First-principles data

| formula | space group | system | functional | theoretical Eg [eV] |
|---|---|---|---|---|
| WTlOBr4 | C2/m, #12 | (100)-plane biaxial strain: +1.6% | optB88-vdW | 0.00 |